First-principles data

Compound; Space group; Functional; Result
monoclinic Sc2S3; C2/c, no. 15; r²SCAN shifted to the HSE06 gap; "refractive index for 589 nm light polarised parallel to the b-axis 2.92; refractive index at 589 nm nearly parallel to a* 2.96; principal refractive index at 589 nm (axis inclined 9° to c) 3.01"
rhombohedral CdGaPS; R3m, no. 160; r²SCAN shifted to the HSE06 gap; "ordinary-ray index of refraction at a wavelength of 589 nm 3.00; refractive index for 589 nm light polarised parallel to the c-axis 2.89"